crystal & space group & case & theory & remark & result \\
\hline
the reaction SiBrCl* → SiBr* + Cl* on Si-terminated ZrSi2(021) (axes c < a < b) & - & - & rev-vdW-DF2 & not checked against measurements & reaction energy (each species adsorbed separately) -0.88 eV \\
amorphous In-Ga-Zn-O (In:Ga:Zn = 10:1:1) & - & In atom (bonded to 5 O at 2.07 to 2.27 Å), pristine structure from quench run 7 & HSE06 on r2SCAN geometries & such values missed their lab check, which had only other elements; a learned potential made the glass & quadrupole coupling C_Q of ¹¹⁵In 171 MHz \\
Ru & No. 194 & Mo_Ru-O_i pair, 96-site supercell, pair distance 1.89 Å, no shared host neighbors, O coordinated to 3 Ru & RPBE on rescaled r2SCAN geometries & not checked against measurements & binding energy (positive if they attract) 0.324 eV \\
the gas-phase ligand exchange BBr2CH3 + Al(CH3)3 → BBr(CH3)2 + Al(CH3)2Br & - & - & PBE0-D3(BJ)//ωB97X-D3(BJ) & not checked against measurements & activation enthalpy at 298 K (from separated reactants, singlet path) -15.1 kJ/mol \\
SiH(CH$_3$)$_3$* → SiH(CH$_3$)$_2$* + CH$_3$* on (CH$_3$)$_3$CN-precovered Mo(110) (2.9 (CH$_3$)$_3$CN/nm²) & - & supercell area of 1.75 nm² & harmonic transition-state theory on optB88-vdW//rev-vdW-DF2 & the same calculation in rev-vdW-DF2 missed its lab check on clean surfaces' barriers; only an estimate, as no saddle converged; may be too fast, as any rise to the separated fragments isn't counted & log10 of the forward rate constant in s⁻¹ (200 °C) -1.0; log10 of the forward rate constant in s⁻¹ (300 °C) 1.0; log10 of the forward rate constant in s⁻¹ (400 °C) 2.4; log10 of the reaction probability per collision from the gas (300 °C, if the layer doesn't block it) -10.7 \\
α-quartz GeO2 & P3121 & Hf on Ge's site next to a vacancy of Ge, in its lowest form at each charge & DFT-HSE06 & not checked against measurements & transition level above valence band (0/-1) 2.82 eV \\
(111) facet of CaF$_2$ & - & reaction Ca* + F* + HCOOH(g) → Ca(HCOO)* + HF(g) at a top Ca atom (originally bonded to 7 F), 1.52 nm² supercell & HSE06-D3(BJ)//r2SCAN+rVV10 & not checked against measurements & reaction energy of the ligand's uptake 0.06 eV \\
dimer-reconstructed Ge(100)-(2×1) surface with each dimer atom capped by one H & - & etch step (*Ge)2(*GeH)GeH + H(g) → (*Ge)(*GeH)GeH2 + *Ge• (H• breaking the Ge-Ge back bond), 1.28 nm² supercell & r2SCAN+rVV10 & - & length of the new Ge-H bond in the product 1.53 Å \\
anatase TiO2 (I41/amd) with Sb on 6.25% of the Ti sites (1.8×10²¹ cm⁻³) & - & periodic array of neutral dopants, at the undoped r2SCAN lattice, no spin-orbit coupling & TASK on r2SCAN geometries & not checked against measurements & dopant scattering potential for electrons (rms matrix element times cell volume, between states 0.66 Å⁻¹ apart and 0.12 eV from the band edge) 37 eV Å³ \\
amorphous InGaZnO4 (cooled at 270 K/ps) & - & In atom (neighbours O at 2.04, 2.06, 2.10, 2.11 and 2.31 Å; nearest metal Zn at 2.94 Å; 7.41 Å from the defect) at an O vacancy holding one H (charge 0; as H on metal; the missing O was bonded to 2 In and 2 Zn; nearest metals Zn at 1.7 Å, Zn at 1.8 Å, Ga at 2.7 Å, In at 2.7 Å and Ga at 3.3 Å) & HSE06 on r2SCAN geometries & a learned potential made the glass; it may ionize in a larger cell; this form is never the stable one in HSE06 & net s spin on the atom (in its PAW sphere) 0.002 electrons; net p spin on the atom (in its PAW sphere) 0.001 electrons; net d spin on the atom (in its PAW sphere) 0.000 electrons \\
beta-Ga$_2$O$_3$ & - & Ca$_{Ga}$-Li$_{Ga}$, energetically preferred configuration in each charge state & DFT-HSE06 & the supercell may bias an open shell's anisotropy; not checked against measurements & transition level above the valence band top at a hydrostatic volume change of -1.5% (0/-1) 1.609 eV; transition level above the valence band top at a hydrostatic volume change of +1.5% (0/-1) 1.697 eV; transition level above the valence band top at -2% biaxial strain in the (001) plane (0/-1) 1.668 eV; transition level above the valence band top at +2% biaxial strain in the (001) plane (0/-1) 1.598 eV; transition level above the valence band top at -1% strain under uniaxial stress along [100] (0/-1) 1.643 eV; transition level above the valence band top at +1% strain under uniaxial stress along [100] (0/-1) 1.661 eV \\
reaction Rh(CH2CHCHCH2)(Cp)* + O* → Rh(CH2CHCHCH)(Cp)* + OH* on Rh(111) precovered with 10.2 O per nm² & - & supercell area of 1.57 nm² & harmonic transition-state theory on RPBE//rev-vdW-DF2 & an adsorbate's ring lies on the surface, and has nearly left its metal; only an estimate, as no saddle converged; may be too fast, as any rise to the separated fragments isn't counted & log10 of the forward rate constant in s⁻¹ (200 °C, per site at unit coverages) 13.0; log10 of the forward rate constant in s⁻¹ (300 °C, per site at unit coverages) 13.1; log10 of the forward rate constant in s⁻¹ (400 °C, per site at unit coverages) 13.1 \\